Simulation summary

CaZnSn (Pnma) / AM05 (remark: doubtful: it includes the strain energy of another functional's geometry) / formation energy -0.47 eV/atom
Mg₃Ru (I4/mmm), neutral vacancy on the magnesium sublattice (site 3 of 3), Ru-rich limit, 32-atom supercell / PET-OMAD-S (machine-learned potential) / formation energy 1.07 eV